First-principles data

orthorhombic ScSbO$_4$ (Cmmm) | MACE-MPA-0 (machine-learned potential) | lowest optical phonon at the zone centre (negative if imaginary): 127.0 cm⁻¹
cubic SrMg$_2$ (Fd$\bar{3}$m) | SevenNet-l3i5 (machine-learned potential) | lowest optical phonon at the zone centre (negative if imaginary): 86.67 cm⁻¹